First-principles data

With LDA, we obtain for hafnium(IV) oxide (HfO<sub>2</sub>) (Pmn2<sub>1</sub>) (+3.38% shear strain between [100] and [010]) an electron band mass of 1.03 mₑ. With PBEsol, we obtain for Au<sub>3</sub>MnNaTe<sub>4</sub> (P-43m) a volume of 29.3 Å³ per atom.